r2SCAN predicts that ordered Hf₀.₂₅Zr₀.₂₅Ti₀.₅N (#65) (+4.5% isotropic strain within the (001) plane) has an atomic volume of 11.5 Å³/atom.

PBE+D3(BJ) gives LiAg2 (P6/mmm) an atomic volume of 17.0 Å³/atom.